HSE06 on r2SCAN geometries predicts that a Zn atom (bonded to 4 O; 3.28 Å from the defect) at interstitial H (charge +1; as a hydroxyl; nearest metals Ga at 2.3 Å, Ga at 2.6 Å, In at 2.8 Å, In at 3.1 Å and In at 3.1 Å) in amorphous InGaZnO4 generated with a cooling rate of 3 K/ps (remark: such values missed their lab check; a learned potential made the glass) has a ⁶⁷Zn NQCC (C_Q) of 29.9 MHz.